{"formula": "K3Tl2InO6", "sg": "#12", "xc": "r2SCAN meta-GGA", "average electron effective mass [m₀]": 0.33}
{"formula": "CsSnGaF6", "sg": "#1", "xc": "r2SCAN meta-GGA", "average electron effective mass [m₀]": 0.87}
{"formula": "CdZn5Te6", "sg": "#160", "xc": "r²SCAN+rVV10", "average electron effective mass [m₀]": 0.11}
{"formula": "Pb2SnBr6", "sg": "#166", "xc": "r²SCAN+rVV10", "average electron effective mass [m₀]": 0.45}
{"formula": "Al3B2As5", "sg": "#44", "xc": "DFT-LDA", "average electron effective mass [m₀]": 0.32}
{"formula": "HfZr2S4Se2", "sg": "#164", "xc": "DFT-LDA", "remark": "doubtful: the gap is so narrow that the bands may be inverted", "average electron effective mass [m₀]": 0.43}
{"formula": "CuInSiS4", "sg": "#82", "xc": "DFT-LDA", "average electron effective mass [m₀]": 0.26}
{"formula": "Ba2Ag5SbSe5S", "sg": "Cm", "xc": "BEEF-vdW", "average electron effective mass [m₀]": 0.53}
{"formula": "Na4AgF4Br", "sg": "#8", "xc": "HSE06 hybrid DFT", "average electron effective mass [m₀]": 0.52}
{"formula": "B4P2AsSb", "sg": "#38", "xc": "GLLB-SC", "remark": "doubtful", "average electron effective mass [m₀]": 0.31}
{"formula": "Ag2CaSnSe4", "sg": "I-42m", "xc": "r²SCAN+rVV10", "average electron effective mass [m₀]": 0.17}
{"formula": "InAsO3", "sg": "#160", "xc": "SCAN", "average electron effective mass [m₀]": 0.48}
{"formula": "HfZr2SSe5", "sg": "#156", "xc": "r²SCAN+D3(BJ)", "average electron effective mass [m₀]": 0.52}
{"formula": "Li2SiS3", "sg": "#9", "xc": "DFT-LDA", "average electron effective mass [m₀]": 0.48}
{"formula": "GaPO2Se2", "sg": "#1", "xc": "r2SCAN meta-GGA", "remark": "doubtful", "average electron effective mass [m₀]": 0.46}
{"formula": "AlPTe3Se", "sg": "#1", "xc": "DFT (PBEsol)", "remark": "doubtful: the gap is so narrow that the bands may be inverted", "average electron effective mass [m₀]": 0.50}
{"formula": "Cs3Na3H4F2", "sg": "Amm2", "xc": "r²SCAN+D3(BJ)-ATM", "average electron effective mass [m₀]": 1.06}
{"formula": "BaPBiO6", "sg": "#149", "xc": "HSE06 hybrid DFT", "average electron effective mass [m₀]": 0.52}
{"formula": "Cu4Zn2SiGeSe5S3", "sg": "P1", "xc": "r2SCAN meta-GGA", "average electron effective mass [m₀]": 0.16}
{"formula": "CuGa3P2Se2", "sg": "#115", "xc": "r2SCAN meta-GGA", "average electron effective mass [m₀]": 0.11}
{"formula": "LaPdP", "sg": "F-43m", "xc": "AM05", "average electron effective mass [m₀]": 0.43}
{"formula": "Ca2HgF6", "sg": "Immm", "xc": "DFT (PBEsol)", "average electron effective mass [m₀]": 0.67}
{"formula": "Pb2HfSnO6", "sg": "Imm2", "xc": "r2SCAN meta-GGA", "average electron effective mass [m₀]": 0.39}
{"formula": "SrNbSbO6", "sg": "#8", "xc": "r2SCAN meta-GGA", "remark": "doubtful", "average electron effective mass [m₀]": 4.29}